Computed values

Q: What does r²SCAN give for YZnAlGe2 (P3m1)?
A: The position of the reflectivity dip is 570 nm and the reflectance at the dip minimum is 43 %.

Task: estimate the r²SCAN result for the Hf-Ta-Ru compound Hf5TaRu4 (P4/mmm).
Answer: position of the reflectivity dip 430 nm and reflectance at the dip minimum 45 %

Q: What does r2SCAN+rVV10 give for SnSiP (Cmcm)?
A: The position of the reflectivity dip is 530 nm and the reflectance at the dip minimum is 44 %.

Q: What does r²SCAN give for CaZr4Rh5 (P4/mmm)?
A: The position of the reflectivity dip is 510 nm and the reflectance at the dip minimum is 36 %.

Task: estimate the r²SCAN result for Zr2CN (P4/mmm).
Answer: position of the reflectivity dip 540 nm and reflectance at the dip minimum 21 %

Task: estimate the r²SCAN result for Cr2FeZnN (chromium iron zinc nitride) (P4/mmm).
Answer: position of the reflectivity dip 490 nm and reflectance at the dip minimum 42 %

Task: estimate the r²SCAN result for La2RuIn (Cmcm).
Answer: position of the reflectivity dip 390 nm and reflectance at the dip minimum 48 %

Task: estimate the r²SCAN result for ScPt2B (scandium platinum boride) (P6222).
Answer: position of the reflectivity dip 410 nm and reflectance at the dip minimum 42 %

Q: What does r²SCAN give for the Rb-K-Al-Sn compound RbKAl2Sn2 (P4mm)?
A: The position of the reflectivity dip is 440 nm and the reflectance at the dip minimum is 45 %.

Task: estimate the r²SCAN result for Ni2SbAs (Pbcm).
Answer: position of the reflectivity dip 420 nm and reflectance at the dip minimum 33 %

Q: What does r²SCAN give for Sc3Rh5Si2 (scandium rhodium silicide) (P4/mbm)?
A: The position of the reflectivity dip is 510 nm and the reflectance at the dip minimum is 39 %.

Q: What does r²SCAN give for MgPd3Al2 (P4/mmm)?
A: The position of the reflectivity dip is 420 nm and the reflectance at the dip minimum is 29 %.